Calculated properties

Calculations on the N$_{\mathrm{Si}}$–Pt$_{\mathrm{Si}}$ complex in diamond cubic Si in Fd$\bar{3}$m, #227 (charge 0, spin 1/2, about C1 symmetry, nucleus: Si with 4 Si at 2.35 to 2.37 Å, 5.96 Å from the atom with the most spin) with r²SCAN on HSE06 geometries (remark: this charge is never the stable one; the isotropic part lacks core polarization) yield an isotropic ²⁹Si hyperfine coupling a of -27.6 MHz and an axial ²⁹Si hyperfine coupling b (A∥ = a + 2b) of -3.47 MHz.

Calculations on a pair of neutral B atoms in vacuum (lowest electronic state found, spin-unrestricted) with scalar-relativistic r²SCAN yield an expectation value of S² (0.05 Å apart) of 0.00, an expectation value of S² (0.07 Å apart) of 0.00, an expectation value of S² (0.1 Å apart) of 0.00, an expectation value of S² (0.125 Å apart) of 0.00, an expectation value of S² (0.15 Å apart) of 0.00 and an expectation value of S² (0.2 Å apart) of 0.00.

Calculations on Ir on Rh's site in Rh in Fm-3m with r2SCAN yield a Bader charge of Ir of -0.15 e, a magnetic moment of Ir of 0.0 μB, a relaxation volume of 0.5 Å³ and a shortest Ir-Rh distance of 2.68 Å.

Calculations on the H-transfer step from adsorbed CH$_{2}$C(O)CHCHC(CC)CC to the Ru(10$\bar{1}$1) surface, CH$_{2}$C(O)CHCHC(CC)CC* → CH$_{2}$C(O)CHCC(CC)CC* + H* with r²SCAN+rVV10//rev-vdW-DF2 (remark: the same calculation in rev-vdW-DF2 missed its lab check) yield an activation barrier from the adsorbed reactant of 0.97 eV.

Calculations on a free-standing α-Al$_{2}$O$_{3}$(11$\bar{2}$0) slab (corundum, R$\bar{3}$c) with 6 cation layers (indexed on a 4.8 × 4.8 × 13.0 Å cell, with 2 HCl taken up on each face per 36 Å² cell) with r²SCAN+rVV10 (remark: not checked against measurements; sensitive to the arrangement of H) yield a magnitude of the difference between its faces' vacuum levels of 0.01 eV and a change in ionisation energy from the bare film (from the bulk band edge, mean of both faces) of 0.05 eV.

With HSE06 (relaxed in HSE06), we obtain for interstitial O in amorphous InGaZnO4 of low density (4.75 g/cm³) (remark: a learned potential made the glass; not checked against measurements, and a related check on crystals missed) a standard deviation over sites of the effective correlation energy U of 0.44 eV.

With HSE06, we obtain for the Al$_{\mathrm{Hf}}$–Va$_{\mathrm{O}}$ complex in m-HfO$_{2}$ (in its lowest form at each charge) (remark: not checked against measurements) a lowest principal value of the elastic dipole (positive if it expands the crystal) (charge -1, Fermi level at the valence band top) of -14.7 eV, a middle principal value of the elastic dipole (positive if it expands the crystal) (charge -1, Fermi level at the valence band top) of -6.1 eV and a highest principal value of the elastic dipole (positive if it expands the crystal) (charge -1, Fermi level at the valence band top) of -3.1 eV.

Calculations on a 4-layer stack of InSe in AbbA CaaC BccB CbbC stacking (sites lettered from the bottom, anions in capitals) with HSE06-D3(BJ) on r²SCAN+rVV10 geometries (remark: not checked against measurements) yield an electrostatic potential step (vacuum above minus below) of -1.5 mV and an out-of-plane 2D polarization (positive upward) of -0.013 pC/m.

Calculations on the gas-phase reaction BMe2(NHEt) → BMe2 + NHEt with a collision-limit estimate on ωB97M-V//PBE0-D3(BJ) (remark: not checked against measurements) yield a log10 of an upper bound on the high-pressure rate constant in s⁻¹ (200 °C) of -40.7, a log10 of an upper bound on the high-pressure rate constant in s⁻¹ (300 °C) of -30.1 and a log10 of an upper bound on the high-pressure rate constant in s⁻¹ (400 °C) of -22.7.

With r2SCAN, we obtain for an O atom (bonded to 3 In and 1 Zn; 3.92 Å from the defect) at an O vacancy holding one H (charge -1; as H on metal; the missing O was bonded to 4 In; nearest metals In at 1.9 Å, In at 2.1 Å, In at 2.3 Å, In at 2.6 Å and Zn at 3.1 Å) in amorphous In-Zn oxide (In:Zn = 1:1) (remark: such values missed their lab check; a learned potential made the glass; it may ionize in a larger cell; metals trap two of the electrons, and in HSE06 such forms are almost never as stable as charge +1) a quadrupole coupling C_Q of ¹⁷O of -2.14 MHz and a field-gradient asymmetry η of 0.76.

Calculations on one N atom replacing one O atom in amorphous In-Zn oxide (In:Zn atomic ratio 5:1) (at an O site originally bonded to Zn at 1.97 Å, Zn at 2.01 Å, In at 2.16 Å, In at 2.18 Å) with r2SCAN (remark: a learned potential made the glass; not checked against measurements, and a related check on crystals missed; one site in one model) yield a reaction energy of filling the O vacancy (negative if favourable) (from ½N2, charge 0 when empty and -1 when filled, Fermi level at the conduction band minimum) of 0.48 eV and a reaction energy of filling the O vacancy (negative if favourable) (from ½N2, charge +2 when empty and -1 when filled, Fermi level at the conduction band minimum) of 2.00 eV.

Calculations on gaseous TiMeCl⁺ (cation of: chloro(methyl)titanium) with ωB97M-V//ωB97X-D3(BJ) yield a ground-state spin multiplicity of 2.

Calculations on an Nb atom adsorbed on free-standing graphene containing a divacancy with 4 N-for-C substitutions around its edge with RPBE on r²SCAN+rVV10 geometries (remark: not checked against measurements; leaving the opening costs more) yield a barrier to pass through the sheet from where it lands of 0.92 eV.

Calculations on the first transition state in the aqueous cleavage of the Mo-O bond of MoO2(OH)-OMoO2OH (a cluster model of MoO3) by two HF (3 further explicit waters, etchant at 1 mol/L, its parts already together, a path on which the metal first binds the new group; at this point: Mo-F forms) with B3LYP-D4/C-PCM yield a Mo-O distance (bond to the leaving group) of 1.865 Å, a magnitude of the imaginary frequency of 65 cm-1, a Mo-F distance (forming bond) of 2.917 Å and an angle between the forming bond and the bond to the leaving group of 81 degrees.

Calculations on the gas-phase DEA reaction SbF$_{2}$ + e⁻ → SbF + F⁻ with PBE0-D3(BJ)//ωB97X-D3(BJ) (remark: not checked against measurements) yield a thermochemical threshold energy at 0 K of 1.18 eV.

With r²SCAN ΔSCF on r²SCAN+rVV10 geometries, we obtain for an O atom (in C4H10AlO; bonded to C and Al, and to Si of the surface) of reacted AlMe2(OiPr) (split into C4H10AlO (on Ni and Si) and CH3 (on Si)) on NiSi(010) (clean surface, Pnma indexing, b = shortest axis) (coverage 0.44 per nm²) (remark: its lab check passed, but had no case like this; the thin slab distorts; the surface is metastable, as it has a lower form; other products may be lower) a core-level O 1s binding energy (from the Fermi level, calibrated to one measured line) of 532.54 eV.

With RPBE, we obtain for a Zr$_{\mathrm{Al}}$ center in fcc Al (remark: the same calculation in PBEsol missed its lab check) a relaxation volume of 8.2 Å³, a slope of the formation energy with tensile biaxial strain in the (111) plane of -42 meV/% and a slope of the formation energy with tensile strain under uniaxial stress along [100] of -11 meV/%.

With transition-state theory on HSE06-D3(BJ)//r²SCAN+rVV10 (no better than guessing on published processes), we obtain for the initial uptake of SiH2I2 after the inhibitor (dimethylamino)trimethylsilane (100 Pa; a full layer wherever it stays) on Si(100)-(2×1), with one H on each dimer atom versus methylated amorphous SiO2 (a model of SiOCH), with 2.8 Si-CH3 and 1.4 OH per nm² (precursor at 10 Pa) (remark: r2SCAN+rVV10 missed its lab check on sticking probabilities; first steps on ideal surfaces, not a film's selectivity; one patch of a glass that a learned potential made; the limits are for a further step that takes 1 s or no time; the slab may have a lower form; this approach missed its lab check on selectivity; uptake on H-terminated Si is rough; uptake on SiOCH may be too low) a lower limit of log10 of the uptake rate on H-terminated Si over that on SiOCH (250 °C) of -1.4, a lower limit of log10 of the uptake rate on H-terminated Si over that on SiOCH (400 °C) of -0.8, a lower limit of log10 of the uptake rate on H-terminated Si over that on SiOCH (550 °C) of -0.5, a upper limit of log10 of the uptake rate on H-terminated Si over that on SiOCH (250 °C) of 0.6, a upper limit of log10 of the uptake rate on H-terminated Si over that on SiOCH (400 °C) of 0.7 and a upper limit of log10 of the uptake rate on H-terminated Si over that on SiOCH (550 °C) of 0.8.

With ωB97M-V//ωB97X-D3(BJ), we obtain for the gas-phase dissociation GeMe2Et → GeMe2 + C2H5 (remark: not checked against measurements; a structure keeps a stray imaginary mode) a bond dissociation energy at 0 K of 1.83 eV.

Calculations on RuCpEt(CO)2 adsorbed on bare W(110) (coverage 0.88 per nm², intact) with vdW-DF2 yield a shortest bond from adsorbate C to surface W of 2.12 Å.

With r2SCAN, we obtain for interstitial F in monoclinic ZrO2 in P21/c (remark: the guest may have taken a host atom's site) a distance from the F atom to its nearest neighbour, Zr (charge +3) of 2.19 Å.

Calculations on cubic Ta in Im$\bar{3}$m, #229 (in biaxial tension in (110), equal strains in the plane, free along its normal) with r2SCAN yield a volume change (at 0.8% biaxial strain) of 0.7 %, a volume change (at 2% biaxial strain) of 1.8 %, a volume change (at 4% biaxial strain) of 3.2 % and a volume change (at 6% biaxial strain) of 4.4 %.

With r²SCAN+rVV10//PBE0-D3(BJ), we obtain for the gas-phase reaction Al(C2H5)2F → Al(C2H5)(CH2)F + CH3 (remark: not checked against measurements) a reaction enthalpy at 298 K of 312.5 kJ/mol.

With r²SCAN + harmonic transition-state theory on rescaled RPBE geometries and vibrations, we obtain for F migration by the interstitial mechanism in Ni in Fm-3m (ferromagnetic) (remark: not checked against measurements; this functional tends to overestimate metals' moments; most of the impurity would be trapped at vacancies, so a measured diffusivity would be lower) a log10 of the diffusivity in m²/s (100 °C) of -16.1, a log10 of the diffusivity in m²/s (400 °C) of -11.8, a log10 of the diffusivity in m²/s (800 °C) of -9.7, an activation energy of diffusion (Arrhenius slope at 400 °C) of 0.73 eV and a log10 of the diffusion prefactor D0 in m²/s (400 °C) of -6.3.

Calculations on the reaction Al* + 3 F* + 2 Zn(C2H5)2(g) → Al vacancy + AlF(C2H5)2(g) + 2 ZnF(C2H5)(g) at a top Al atom (originally bonded to 5 F) on amorphous AlF$_{3}$ (a-AlF$_{3}$) (1.39 nm² cell) with RPBE//r²SCAN+rVV10 (remark: r2SCAN+rVV10 missed its lab check on which materials etch; one site of one small amorphous model) yield an overall reaction energy per atom removed of 3.66 eV.

With HISS, we obtain for V_O + 2 F near the a-SiO$_{2}$/a-InGaZnO$_{4}$ interface (1.2 Å into the amorphous InGaZnO4 from interface 2) (remark: one site in one model; not checked against measurements) a binding energy (positive if bound) relative to 2 free F atoms (charge 0 before and after) of 9.08 eV and a binding energy (positive if bound) relative to 2 free F atoms (Fermi level at the CBM of amorphous InGaZnO4) of 9.08 eV.

Calculations on (1-ethyl-1,4-cyclohexadiene)(ethylbenzene)ruthenium adsorbed on methylated amorphous SiO2 (a model of SiOCH), with 2.8 Si-CH3 and 1.4 OH per nm² (1.45 nm² cell, gas at 10 Pa) with transition-state theory on HSE06-D3(BJ)//r²SCAN+rVV10 (remark: not checked against measurements; one patch of a glass that a learned potential made; the slab may have a lower form) yield a log10 of the equilibrium fractional coverage by the intact molecule, ignoring reactions (250 °C) of -5.8.

Calculations on the gas-phase proton-transfer reaction NbBr$_{5}$ + N$_{2}$H$_{4}$ → Nb(NH$_{2}$NH)Br$_{4}$ + HBr with ωB97X-D3(BJ) yield a transition-state entropy at 298 K and 1 bar (relative to the separated reactants, singlet path, step 1 of 2) of -194.5 J/(mol K) and a zero-point contribution to the transition-state enthalpy (relative to the separated reactants, singlet path, step 1 of 2) of 7.4 kJ/mol.

With rev-vdW-DF2//r²SCAN+rVV10, we obtain for the reaction Sn* + 4 F* + 2 PMe3(g) → Sn vacancy + SnF4(PMe3)2(g) at a top Sn atom (originally bonded to 6 F) on (001)-oriented SnF$_{4}$ surface (1.65 nm² cell) (remark: not checked against measurements) an overall reaction energy per atom removed of 0.87 eV.

Calculations on a C atom (in C2H6N; bonded to 3 H and N; one of 2 alike) of the adsorbed product of the step HfCp(NMe2)3 → Hf(C5H5)(NMe2)2* + NMe2* on clean TiN(100) slab (coverage 0.86 per nm²) with r²SCAN+rVV10 (remark: the program warned about the relaxation's electronic state; the product may have lower forms) yield a shortest bond length C-H of 1.09 Å, a longest bond length C-H of 1.11 Å, a bond length C-N of 1.44 Å and a height above the adsorbate-free surface's top heavy atom of 2.9 Å.

With HSE06 on r²SCAN geometries, we obtain for a Zn atom (bonded to 4 O; 3.34 Å from the defect) at interstitial H (charge +1; as a hydroxyl; nearest metals Zn at 2.4 Å, Zn at 2.5 Å, Zn at 2.6 Å, Zn at 2.8 Å and Zn at 2.9 Å) in amorphous phase of In-Ga-Zn-O with 1:3:6 cation stoichiometry (remark: such values missed their lab check; a learned potential made the glass; includes a lasting rearrangement of the glass) a quadrupole coupling C_Q of ⁶⁷Zn of -21.9 MHz.

With transition-state theory on optB88-vdW//r²SCAN+rVV10 (no better than guessing on published processes), we obtain for the initial uptake of MoCl5 after the inhibitor pinacolborane (100 Pa; a full layer wherever it stays) on bare Mo(110) versus amorphous SiO2 with 4.1 OH per nm² (precursor at 10 Pa) (remark: r2SCAN+rVV10 missed its lab check on sticking probabilities; first steps on ideal surfaces, not a film's selectivity; one patch of a glass that a learned potential made; the limits are for a further step that takes 1 s or no time; the slab has a lower form; this approach missed its lab check on selectivity; uptake on Mo(110) is rough; uptake on SiO2 is rough) a lower limit of log10 of the uptake rate on Mo(110) over that on SiO2 (400 °C) of -3.7, a lower limit of log10 of the uptake rate on Mo(110) over that on SiO2 (550 °C) of -5.6, a upper limit of log10 of the uptake rate on Mo(110) over that on SiO2 (400 °C) of 0.4 and a upper limit of log10 of the uptake rate on Mo(110) over that on SiO2 (550 °C) of -2.7.